Calculated properties

DFT (r2SCAN) predicts that the Cu-Au-Al compound Cu4Au3Al2 in #2 has a current spin polarisation (positive for majority spin) of 0.00 %, a lowest intraband plasma frequency over all polarization directions of 6.27 eV, an intraband plasma frequency maximised over crystal directions of 7.46 eV, a ρ × λ of 10.3 10⁻¹⁶ Ω m², a ρλ figure of merit along the optimum axis of 9.0 10⁻¹⁶ Ω m² and a resistivity–mean free path product along the least favorable axis of 12.2 10⁻¹⁶ Ω m². r²SCAN+rVV10 predicts that the Ba-Pd-Sn compound BaPd2Sn in #59 has a current spin polarisation (positive for majority spin) of 0.00 %, an RMS Fermi velocity vF,rms of 4.82 10⁵ m/s, a lowest intraband plasma frequency over all polarization directions of 0.92 eV, a ρ × λ of 17.4 10⁻¹⁶ Ω m², a ρλ figure of merit along the optimum axis of 10.2 10⁻¹⁶ Ω m² and a resistivity–mean free path product along the least favorable axis of 168.6 10⁻¹⁶ Ω m². DFT (r2SCAN) predicts that MnP-type rhodium monosilicide has a current spin polarisation (positive for majority spin) of 0.00 %, a lowest intraband plasma frequency over all polarization directions of 1.23 eV, an intraband plasma frequency maximised over crystal directions of 3.46 eV, a ρ × λ of 29.0 10⁻¹⁶ Ω m², a ρλ figure of merit along the optimum axis of 16.2 10⁻¹⁶ Ω m² and a resistivity–mean free path product along the least favorable axis of 106.2 10⁻¹⁶ Ω m². DFT (r2SCAN) gives Sc2RuIn in P4/mmm a current spin polarisation (positive for majority spin) of 0.00 %, a lowest intraband plasma frequency over all polarization directions of 3.71 eV, an intraband plasma frequency maximised over crystal directions of 5.35 eV, a ρ × λ of 18.2 10⁻¹⁶ Ω m², a ρλ figure of merit along the optimum axis of 12.4 10⁻¹⁶ Ω m² and a resistivity–mean free path product along the least favorable axis of 23.6 10⁻¹⁶ Ω m². DFT (r2SCAN) predicts that β-FeB in Pnma has a current spin polarisation (positive for majority spin) of 0.00 %, a lowest intraband plasma frequency over all polarization directions of 2.26 eV, an intraband plasma frequency maximised over crystal directions of 3.69 eV, a ρ × λ of 14.6 10⁻¹⁶ Ω m², a ρλ figure of merit along the optimum axis of 11.5 10⁻¹⁶ Ω m² and a resistivity–mean free path product along the least favorable axis of 24.5 10⁻¹⁶ Ω m². DFT (r2SCAN) gives NiAs-type palladium monotelluride a current spin polarisation (positive for majority spin) of 0.00 %, a lowest intraband plasma frequency over all polarization directions of 5.01 eV, an intraband plasma frequency maximised over crystal directions of 6.47 eV, a ρ × λ of 11.4 10⁻¹⁶ Ω m², a ρλ figure of merit along the optimum axis of 8.1 10⁻¹⁶ Ω m² and a resistivity–mean free path product along the least favorable axis of 14.4 10⁻¹⁶ Ω m². DFT (r2SCAN) gives D022 TaAl3 in I4/mmm a current spin polarisation (positive for majority spin) of 0.00 %, a lowest intraband plasma frequency over all polarization directions of 1.88 eV, an intraband plasma frequency maximised over crystal directions of 1.95 eV, a ρ × λ of 58.5 10⁻¹⁶ Ω m², a ρλ figure of merit along the optimum axis of 50.1 10⁻¹⁶ Ω m² and a resistivity–mean free path product along the least favorable axis of 63.9 10⁻¹⁶ Ω m². DFT (r2SCAN) gives the Ni-Ir compound Ni2Ir in #63 a current spin polarisation (positive for majority spin) of -4 %, a lowest intraband plasma frequency over all polarization directions of 3.82 eV, an intraband plasma frequency maximised over crystal directions of 5.76 eV, a ρ × λ of 6.8 10⁻¹⁶ Ω m², a ρλ figure of merit along the optimum axis of 5.5 10⁻¹⁶ Ω m² and a resistivity–mean free path product along the least favorable axis of 10.3 10⁻¹⁶ Ω m². DFT (r2SCAN) predicts that MoRh2 in Pnma has a current spin polarisation (positive for majority spin) of 0.00 %, a lowest intraband plasma frequency over all polarization directions of 3.36 eV, an intraband plasma frequency maximised over crystal directions of 4.51 eV, a ρ × λ of 13.4 10⁻¹⁶ Ω m², a ρλ figure of merit along the optimum axis of 10.7 10⁻¹⁶ Ω m² and a resistivity–mean free path product along the least favorable axis of 16.2 10⁻¹⁶ Ω m². DFT (r2SCAN) gives the Ni-Rh-Sn compound NiRhSn4 in #123 a current spin polarisation (positive for majority spin) of 0.00 %, a lowest intraband plasma frequency over all polarization directions of 4.62 eV, an intraband plasma frequency maximised over crystal directions of 5.56 eV, a ρ × λ of 15.3 10⁻¹⁶ Ω m², a ρλ figure of merit along the optimum axis of 13.8 10⁻¹⁶ Ω m² and a resistivity–mean free path product along the least favorable axis of 19.6 10⁻¹⁶ Ω m². DFT (r2SCAN) predicts that B2 ScCu in Pm-3m has a current spin polarisation (positive for majority spin) of 0.00 %, a lowest intraband plasma frequency over all polarization directions of 5.60 eV, an intraband plasma frequency maximised over crystal directions of 5.60 eV, a ρ × λ of 9.3 10⁻¹⁶ Ω m², a ρλ figure of merit along the optimum axis of 9.3 10⁻¹⁶ Ω m² and a resistivity–mean free path product along the least favorable axis of 9.3 10⁻¹⁶ Ω m². DFT (r2SCAN) gives magnesium tantalum nitride (Mg5Ta3N8) in #166 a current spin polarisation (positive for majority spin) of 0.00 %, a lowest intraband plasma frequency over all polarization directions of 2.69 eV, an intraband plasma frequency maximised over crystal directions of 3.59 eV, a ρ × λ of 24.2 10⁻¹⁶ Ω m², a ρλ figure of merit along the optimum axis of 21.5 10⁻¹⁶ Ω m² and a resistivity–mean free path product along the least favorable axis of 32.4 10⁻¹⁶ Ω m². DFT (r2SCAN) gives TaZn3 in Pm-3m a current spin polarisation (positive for majority spin) of 0.00 %, a lowest intraband plasma frequency over all polarization directions of 4.87 eV, an intraband plasma frequency maximised over crystal directions of 4.87 eV, a ρ × λ of 15.0 10⁻¹⁶ Ω m², a ρλ figure of merit along the optimum axis of 15.0 10⁻¹⁶ Ω m² and a resistivity–mean free path product along the least favorable axis of 15.0 10⁻¹⁶ Ω m². DFT (r2SCAN) predicts that lanthanum nickel silicide (LaNi2Si2) in #15 has a current spin polarisation (positive for majority spin) of 0.00 %, a lowest intraband plasma frequency over all polarization directions of 2.65 eV, an intraband plasma frequency maximised over crystal directions of 3.94 eV, a ρ × λ of 16.7 10⁻¹⁶ Ω m², a ρλ figure of merit along the optimum axis of 13.7 10⁻¹⁶ Ω m² and a resistivity–mean free path product along the least favorable axis of 25.0 10⁻¹⁶ Ω m². DFT (r2SCAN) predicts that half-Heusler CuMgSb has a current spin polarisation (positive for majority spin) of 0.00 %, a lowest intraband plasma frequency over all polarization directions of 2.22 eV, an intraband plasma frequency maximised over crystal directions of 2.22 eV, a ρ × λ of 60.4 10⁻¹⁶ Ω m², a ρλ figure of merit along the optimum axis of 60.4 10⁻¹⁶ Ω m² and a resistivity–mean free path product along the least favorable axis of 60.4 10⁻¹⁶ Ω m². DFT (r2SCAN) predicts that the Ba-Pd-Au compound BaPd3Au2 in #191 has a current spin polarisation (positive for majority spin) of 0.00 %, a lowest intraband plasma frequency over all polarization directions of 2.88 eV, an intraband plasma frequency maximised over crystal directions of 4.94 eV, a ρ × λ of 21.4 10⁻¹⁶ Ω m², a ρλ figure of merit along the optimum axis of 14.4 10⁻¹⁶ Ω m² and a resistivity–mean free path product along the least favorable axis of 28.2 10⁻¹⁶ Ω m². DFT (r2SCAN) predicts that the Ni-Sn compound Ni3Sn4 in #12 has a current spin polarisation (positive for majority spin) of 0.00 %, a lowest intraband plasma frequency over all polarization directions of 3.48 eV, an intraband plasma frequency maximised over crystal directions of 5.74 eV, a ρ × λ of 14.3 10⁻¹⁶ Ω m², a ρλ figure of merit along the optimum axis of 10.4 10⁻¹⁶ Ω m² and a resistivity–mean free path product along the least favorable axis of 24.6 10⁻¹⁶ Ω m². r²SCAN+rVV10 predicts that magnesium tin arsenide (MgSn2As2) in #166 has a current spin polarisation (positive for majority spin) of 0.00 %, an RMS Fermi velocity vF,rms of 7.70 10⁵ m/s, a lowest intraband plasma frequency over all polarization directions of 3.34 eV, a ρ × λ of 28.2 10⁻¹⁶ Ω m², a ρλ figure of merit along the optimum axis of 25.7 10⁻¹⁶ Ω m² and a resistivity–mean free path product along the least favorable axis of 34.7 10⁻¹⁶ Ω m². r²SCAN+rVV10 predicts that Li3Ag2 in Cmcm has a current spin polarisation (positive for majority spin) of 0.00 %, an RMS Fermi velocity vF,rms of 8.05 10⁵ m/s, a lowest intraband plasma frequency over all polarization directions of 5.57 eV, a ρ × λ of 12.4 10⁻¹⁶ Ω m², a ρλ figure of merit along the optimum axis of 11.3 10⁻¹⁶ Ω m² and a resistivity–mean free path product along the least favorable axis of 13.8 10⁻¹⁶ Ω m². r²SCAN+rVV10 gives lithium hafnium sulfide (LiHf3S6) in #164 a current spin polarisation (positive for majority spin) of 0.00 %, an RMS Fermi velocity vF,rms of 4.80 10⁵ m/s, a lowest intraband plasma frequency over all polarization directions of 0.24 eV, a ρ × λ of 32.6 10⁻¹⁶ Ω m², a ρλ figure of merit along the optimum axis of 21.8 10⁻¹⁶ Ω m² and a ħω_p,a of 3.35 eV. DFT (r2SCAN) predicts that strontium niobium oxide (SrNbO3) in #62 has a current spin polarisation (positive for majority spin) of 0.00 %, a lowest intraband plasma frequency over all polarization directions of 4.68 eV, an intraband plasma frequency maximised over crystal directions of 4.76 eV, a ρ × λ of 14.9 10⁻¹⁶ Ω m², a ρλ figure of merit along the optimum axis of 14.7 10⁻¹⁶ Ω m² and a resistivity–mean free path product along the least favorable axis of 15.1 10⁻¹⁶ Ω m². DFT (r2SCAN) gives CsCl-type AlPt a current spin polarisation (positive for majority spin) of 0.00 %, a lowest intraband plasma frequency over all polarization directions of 8.26 eV, an intraband plasma frequency maximised over crystal directions of 8.26 eV, a ρ × λ of 8.1 10⁻¹⁶ Ω m², a ρλ figure of merit along the optimum axis of 8.1 10⁻¹⁶ Ω m² and a resistivity–mean free path product along the least favorable axis of 8.1 10⁻¹⁶ Ω m². DFT (r2SCAN) predicts that Ag4SbSe5 in #87 has a current spin polarisation (positive for majority spin) of 0.00 %, a lowest intraband plasma frequency over all polarization directions of 3.07 eV, an intraband plasma frequency maximised over crystal directions of 4.72 eV, a ρ × λ of 18.6 10⁻¹⁶ Ω m², a ρλ figure of merit along the optimum axis of 12.5 10⁻¹⁶ Ω m² and a resistivity–mean free path product along the least favorable axis of 24.7 10⁻¹⁶ Ω m². DFT (r2SCAN) predicts that YCo2B2C in I4/mmm has a current spin polarisation (positive for majority spin) of 0.00 %, a lowest intraband plasma frequency over all polarization directions of 2.69 eV, an intraband plasma frequency maximised over crystal directions of 3.41 eV, a ρ × λ of 16.5 10⁻¹⁶ Ω m², a ρλ figure of merit along the optimum axis of 14.6 10⁻¹⁶ Ω m² and a resistivity–mean free path product along the least favorable axis of 22.4 10⁻¹⁶ Ω m².